Computed values

Formula & Space group & System & Functional & Remark & Calculated E$_{g}$ [eV] & experiment \\
\hline
CdPt$_{2}$Fe & P4/mmm & - & HSE06 & - & 0.00 & - \\
PbSi2Ge2 & Cm & - & HSE12s & doubtful & 0.25 & - \\
Sn$_{4}$AgCo$_{2}$ & R$\bar{3}$m & - & r2SCAN+rVV10 & - & 0.00 & - \\
TiCd2 & P4/nmm & on the lattice of TiAg2 & LDA (VWN) & - & 0.00 & - \\
ordered AlP$_{0.25}$Sb$_{0.75}$ & Amm2 & - & HSE06 & - & 1.00 & - \\
ordered In$_{0.5}$Al$_{0.5}$N & R3m & (10$\bar{1}$0)-plane biaxial strain: +3% & B3PW91 & - & 1.89 & In0.5Al0.5N (alloy, wurtzite, P63mc): optical gap 2.56 eV (film, sputtered on sapphire, degenerate n-type 10^20-10^21 cm-3, Burstein-Moss shifted) \\
1T-niobium(IV) selenide & P$\bar{3}$m1 & P = 4 GPa & LDA & - & 0.00 & NbSe2 (P63/mmc) at ambient pressure: band gap 0 eV (a metal, no gap) \\
RuNb$_{3}$ & Fm$\bar{3}$m & - & r2SCAN+SOC & - & 0.00 & - \\